Simulation summary

AgAu₂ (space group I4/mmm, tetragonal) | DFT-PBEsol | electronic density of states near the Fermi level (within about 0.2 eV): 0.308 states/eV per atom | mean Fermi speed: 10.87 10⁵ m/s